Calculated properties

* VZnPt7 in Imm2: vdW-DF2 (remark: doubtful: it includes the strain energy of another functional's geometry) E_mix (ref. VZn8 and VPt8, both I4/mmm) -115.0 meV atom⁻¹